Computed values

| formula | space group | system | functional | remark | substitution energy [eV] |
|---|---|---|---|---|---|
| Nb3Si2 | P4/mbm, tetragonal | strontium substitutional on niobium (6-fold site), 1 in 18 | r²SCAN+SOC | - | 3.3 |
| W3Si5C8 | Pm, monoclinic | tin substitutional on carbon (site 6 of 8), 1 in 16 | TM | doubtful: it includes the strain energy of another functional's geometry | 3.1 |
| Ti | P6/mmm, hexagonal | substitutional palladium (11-fold site), 1 in 36 | mBEEF | doubtful: it includes the strain energy of another functional's geometry | -0.7 |
| Hf3Si2 | P4/mbm, tetragonal | copper substitutional on hafnium (6-fold site), 1 in 18 | r²SCAN+rVV10 | doubtful: it includes the strain energy of another functional's geometry | 3.2 |
| ScBr2I | C2/m | Zr substituting for Sc, 1 in 8 | vdW-DF-C09 | doubtful: it includes the strain energy of another functional's geometry | 1.9 |
| D022 Al3Ta | - | antimony substitutional on tantalum, 1 in 9 | PBEsol | - | 4.0 |
| CuGe2As3 | Cm, monoclinic | sulfur substitutional on arsenic (next to 2 Cu and 2 Ge), 1 in 15 | r²SCAN+SOC | doubtful: it includes the strain energy of another functional's geometry | -0.1 |
| In3NP2 | I-4m2 | O substituting for P, 1 in 10 | MACE-MPA-0 (machine-learned potential) | - | -2.0 |
| Cu4AgGd | F-43m, cubic | gold substitutional on copper, 1 in 16 | optPBE-vdW | doubtful: it includes the strain energy of another functional's geometry | -0.5 |
| ZnCu2Zr2 | P4/mbm, tetragonal | lithium substitutional on zinc, 1 in 6 | r2SCAN | - | 1.1 |
| Cu3LaS3 | R-3, rhombohedral | bismuth substitutional on sulfur, 1 in 12 | N12 | doubtful: it includes the strain energy of another functional's geometry | 3.0 |
| orthorhombic perovskite AlScO3 | - | cadmium substitutional on scandium, 1 in 8 | MACE-MPA-0 (machine-learned potential) | - | 7.3 |